First-principles data

compound  case  method  remark  onset of the O K-edge absorption (where the cross-section reaches 0.25 Mb, with 1 eV broadening, calibrated to ZnO's measured peak, mean over the 3 sites where it's bonded to 1 In and 2 Ga) [eV]  onset of the O K-edge absorption (where the cross-section reaches 0.25 Mb, with 1 eV broadening, calibrated to ZnO's measured peak, mean over the 8 sites where it's bonded to 1 In, 1 Ga and 1 Zn) [eV]  centroid of the O K-edge absorption (over 528 to 548 eV, with 1 eV broadening, calibrated to ZnO's measured peak, mean over 32 sites) [eV]  centroid of the O K-edge absorption (over 528 to 548 eV, with 1 eV broadening, calibrated to ZnO's measured peak, lowest of 32 sites) [eV]  centroid of the O K-edge absorption (over 528 to 548 eV, with 1 eV broadening, calibrated to ZnO's measured peak, highest of 32 sites) [eV]  scatter (1σ) of the centroid of the O K-edge absorption (over 32 sites) [eV]
amorphous InGaZnO4 of low density (5.24 g/cm³)  random O atom, defect-free  r²SCAN with a full core hole  such values missed their lab check; a learned potential made the glass  532.32  531.94  538.52  538.11  539.19  0.24